According to GGA-PBE, PtW (Pmma, no. 51) has an enthalpy of formation of -0.24 eV atom⁻¹.

At the GGA-PBEsol level, Ru₂CoPtAl₄ (No. 123) shows an enthalpy of formation of -0.76 eV atom⁻¹.

According to WC, Ag2CoPb (Fm-3m) (remark: not the ground state; doubtful: it includes the strain energy of another functional's geometry) has an enthalpy of formation of 0.52 eV atom⁻¹.

According to GGA-PBE, WGa$_{3}$Al$_{3}$O$_{12}$ (R3, no. 146) has an enthalpy of formation of -2.22 eV atom⁻¹.

According to TPSS, Al$_{4}$CuPt$_{3}$ (R3, no. 146) has an enthalpy of formation of -0.84 eV atom⁻¹.

According to GGA-PBEsol, Ge$_{2}$Ga$_{2}$Te$_{5}$ (P-3m1, no. 164) (remark: doubtful: it includes the strain energy of another functional's geometry) has an enthalpy of formation of -0.10 eV atom⁻¹.

At the PET-OMat-S (machine-learned potential) level, MnZnSSe (R3m, no. 160) shows an enthalpy of formation of -0.45 eV atom⁻¹.

At the r2SCAN+rVV10 level, ordered HfS$_{1.5}$Se$_{0.5}$ (P3m1, no. 156) (remark: doubtful: it includes the strain energy of another functional's geometry) shows an enthalpy of formation of -1.79 eV atom⁻¹.

At the LAK level, SnGaTe$_{2}$ (P4/mmm, no. 123) shows an enthalpy of formation of -0.09 eV atom⁻¹.

According to r2SCAN+rVV10, ordered HfS$_{0.5}$SeTe$_{0.5}$ (Cm, no. 8) (remark: doubtful: it includes the strain energy of another functional's geometry) has an enthalpy of formation of -1.47 eV atom⁻¹.

According to GGA-PBE, SnCO$_{4}$ (P4/nbm, no. 125) has an enthalpy of formation of -0.94 eV atom⁻¹.

According to LDA, TaHf$_{2}$ScO$_{8}$ (I-4, no. 82) (remark: doubtful: it includes the strain energy of another functional's geometry) has an enthalpy of formation of -3.90 eV atom⁻¹.

According to PET-OMAD-S (machine-learned potential), HfMoSe4 (P2/m) (remark: doubtful: it includes the strain energy of another functional's geometry) has an enthalpy of formation of -0.84 eV atom⁻¹.

At the r²SCAN level, Ru$_{3}$MoTa$_{2}$Si$_{3}$ (Amm2, no. 38) shows an enthalpy of formation of -0.58 eV atom⁻¹.

At the MACE-MPA-0 (machine-learned potential) level, Ti$_{3}$Si (P4$_{2}$/n, no. 86) shows an enthalpy of formation of -0.50 eV atom⁻¹.

At the MACE-MPA-0 (machine-learned potential) level, Ti$_{2}$ZrBa$_{3}$O$_{9}$ (P-3m1, no. 164) shows an enthalpy of formation of -3.27 eV atom⁻¹.